Calculated properties

Crystal & Space group & System & Theory & Remark & Result \\
\hline
CsLuTe2 & P63/mmc & (11-20) surface, 8.8 Å film & PBEsol & - & γ_surf 0.4 J m-2 \\
AuIr₂Y₃Mg₃ & P6̄2m, No. 189 & - & r2SCAN & - & DOS within ~0.4 eV of E_F 0.587 states/eV per atom \\
Sc₆AsS₅ & C2/m, No. 12 & - & PBEsol & - & cell volume per atom 18 Å³ per atom \\
EuFCl & P4/nmm & (100) surface, 10.1 Å film & HSEsol & - & electron affinity χ 1.2 eV \\
ordered Ta₀.₅Nb₀.₅Mo & P4/mmm, No. 123 & zirconium substitutional on tantalum (Zr_{Ta}), 1 in every 8 substituted & r2SCAN & - & lattice parameter a 3.223 Å; lattice parameter c 6.448 Å; average distance from the dopant site to its 8 nearest neighbors 2.824 Å; change in cell volume per atom 0.574 % \\
SnMn(101̄1) & P6/mmm, No. 191 & 10.6 Å thick film & HSE06 & doubtful: it includes the strain energy of another functional's geometry & γ_surf 0.6 J m-2 \\
RuMgCaH₆ & F4̄3m, No. 216 & strontium substitutional on magnesium (Sr_{Mg}), 1 in every 8 substituted & evGW0@PBEsol & - & calculated maximum bandgap in the neighbourhood of the Fermi energy 3.991 eV; calculated energy gap between occupied and unoccupied states 3.991 eV \\
Fe₃O₄ & Amm2, No. 38 & lead substitutional on iron (Pb_{Fe}) (site 2 of 2), 1 in every 18 substituted & HSE06 & - & DOS within ~0.4 eV of E_F 0.045 states/eV per atom; spin polarization around the Fermi energy -61.30 %; net spin magnetisation per cell 6 μ_B; largest local spin magnetic moment μ_spin 4.123 μ_B \\
AlAuTi & I4mm, No. 107 & lead substitutional on aluminum (Pb_{Al}), 1 in every 9 substituted & SCAN & doubtful: it includes the strain energy of another functional's geometry & ΔE_sub 2.0 eV \\
Al₈Ru₃Co₃Pt₂ & I4/mmm, No. 139 & - & r2SCAN & - & cell volume per atom 13 Å³ per atom \\
Cu₃Ag & P4/mmm, No. 123 & - & HSE06 & - & DOS within ~0.2 eV of E_F 0.224 states/eV per atom \\
Ir₈W(001) & I4/mmm, No. 139 & 3.8 Å thick film & LDA & - & electron work function 5.2 eV \\